DFT (PBEsol) predicts that orthorhombic Al4AsSb3 (space group Pmm2, No. 25) has a mean electron effective mass of 0.16 m_e. sX-LDA gives tetragonal AlScN2 (space group P4/mmm, No. 123) a calculated smallest direct gap of 1.577 eV. SOGGA11 gives MgAgZn2 (space group I-4m2) a density of states within about 0.2 eV of the Fermi level of 0.280 states/eV per atom and a mean Fermi velocity of 10.08 10⁵ m/s. MACE-MPA-0 (machine-learned potential) predicts that orthorhombic CoNb2Ti (space group Imm2, No. 44) has a volume of 15.8 Å³/atom. HSEsol+SOC predicts that TiMoNi2Zn2 (space group P-3m1) has a volume of 12.6 Å³/atom. r2SCAN meta-GGA gives rhombohedral MgLiH3 (space group R3c, No. 161) a lattice constant a of 4.937 Å, a lattice constant c of 13.30 Å, a density of 1.216 g/cm³, a mean distance to the nearest neighbour of 1.918 Å and a mean distance from Mg to its 6 nearest neighbours of 1.954 Å. r2SCAN meta-GGA predicts that cubic GaNi2Zn (space group Fm-3m, No. 225) has a lowest optical phonon at the zone centre (negative if imaginary) of 170.1 cm⁻¹. DFT (PBEsol) gives L21 AlCo2Cr a lowest optical phonon at the zone centre (negative if imaginary) of 240.3 cm⁻¹. BLYP predicts that monoclinic InAg3Sr2 (space group Cm, No. 8) has a density of states within about 0.2 eV of the Fermi level of 0.597 states/eV per atom. r2SCAN meta-GGA gives Co2Ga2Ge (space group P-3m1) (remark: without LO-TO splitting) a highest zone-center phonon frequency of 283 cm-1. PBEsol on HSE06 bands + SOC gives cubic SnRhTa (space group F-43m, No. 216) (under biaxial strain of +1.5% in the (001) plane) a hole mobility at 300 K (mean over directions) of 70.56 cm²/(V s), a hole mobility at 300 K (in the strained plane, on average) of 63.36 cm²/(V s) and a hole mobility at 300 K (normal to the strained plane) of 84.95 cm²/(V s). r2SCAN meta-GGA predicts that rhombohedral TiSi5C6 (space group R3, No. 146) has a hole mass (harmonic mean over directions) of 1.531 m_e.